Calculated properties

Q: What does PBEsol ΔSCF on r2SCAN+rVV10 geometries give for a surface Hf atom (bonded to 4 O, and to 2 O of the adsorbate; 0.8 Å below the adsorbate-free surface's top heavy atom) beside intact adsorbed CoCp(CO)2 on clean monoclinic HfO2(001) slab (adsorbate coverage of 0.95 per nm²) (remark: its lab check passed, but had no case like this; the surface is metastable, as it has a lower form; a bond of the surface opens; less sure, as electrons probably drifted into a level that the hole pulls down; less sure for a transition metal in a compound)?
A: The Hf 4f7/2 relative binding energy (substrate line set to zero) is -0.07 eV.

Task: estimate the ωB97M-V//ωB97X-D3(BJ) result for gaseous Pt(CO)2(NMe3) (name: dicarbonyl(trimethylamine)platinum).
Answer: C-centred 2p character of the orbital holding the additional electron in the fragmented anion 64 %, O-centred 2p character of the orbital holding the additional electron in the fragmented anion 23 %, fraction of the fragmented anion's excess-electron orbital lying outside the occupied free-atom shells 13 % and RMS orbital radius r_rms of the additional electron in the fragmented negative ion 2.4 Å

Q: What does r2SCAN-D4//ωB97X-D3(BJ) give for the gas-phase dissociative ionization e⁻ + AlMe2(iPr-amd) → AlMe(iPr-amd)⁺ + CH3 + 2 e⁻ (iPr-amd: N,N'-diisopropylacetamidinato) (remark: not checked against measurements)?
A: The thermochemical threshold E_th(0 K) is 8.30 eV.

Q: What does PBEsol on HSE06 geometries give for Mn on Hf's site in HfSiO4 in I41/amd (charge 0, spin 3/2, about C2v symmetry, nucleus: Mn with 6 O at 1.91 to 2.11 Å, part of the defect and with the most spin) (remark: not checked against measurements)?
A: The manganese-55 quadrupolar coupling constant is -35.5 MHz.

Task: estimate the HSE06 ΔSCF on r2SCAN geometries result for Hf on Si's site next to a vacancy of N in beta-Si3N4 in P63/m (charge -1, on the N site with 3 Si at 1.73 Å, atom: N with 2 Si at 1.68 to 1.69 Å and 1 Hf at 2.05 Å, 2.1 Å from the defect) (remark: such values missed their lab check).
Answer: nitrogen 1s core-electron binding energy minus its value at the same site in the defect-free lattice -1.50 eV and N 1s BE shift referenced to the mean over N sites in the pristine host -1.40 eV

Task: estimate the rev-vdW-DF2 on r2SCAN+rVV10 geometries result for the reaction Si-C + H2S → Si-SH + H-C of one molecule with one Si-C bond in OSG (SiCOH) with a Si-CH2-Si to Si-O-Si ratio of 1:3 (Si32C16O48H32 cell) (lowest among the bonds of this kind examined) (remark: the same calculation in r2SCAN+rVV10 missed its lab check on reaction energies; the glass is a bond-switching model).
Answer: reaction energy ΔE referenced to the isolated molecule and the bare glass, negative if favorable -0.62 eV

Q: What does PBEsol give for HfO2, tetragonal, S.G. P42/nmc, 12.5% of cation sites occupied by Ce (lattice-matched to the polar phase's (001) plane under -2% biaxial strain, own minimum-energy orientation, cation disorder from a single Hf28Ce4O64 SQS) (remark: not checked against measurements; the tetragonal cell is distorted, and is tetragonal only on average)?
A: The shortest lattice parameter of the pseudocubic cell is 4.970 Å, the intermediate edge length of the pseudocubic cell is 5.160 Å and the max(a_pc, b_pc, c_pc) is 5.267 Å.

Task: estimate the PBEsol result for the band of the skeletal bend at CH bonded to two C and two W (mixed with the W-C stretch of CH bonded to two C and W; one mode per cell) at the reacting site after the step RuCp2 → Ru(C5H5)* + C5H5* on bare W(110) (1.1 nm² cell) (remark: such values missed their lab check in r2SCAN+rVV10; the product may have lower forms).
Answer: harmonic vibrational frequency 609 cm^-1